Cs4(HSeO4)2(H3AsO4)(SeO4) (P21): calculated and measured properties

### Density
| source | value | notes |
|---|---|---|
| DFT-r2SCAN | 3.73 g/cm³ | calculated |
| measured | 3.782 g/cm³ | directly measured |
| measured | 3.78 g/cm³ | calculated from unit cell, X-ray |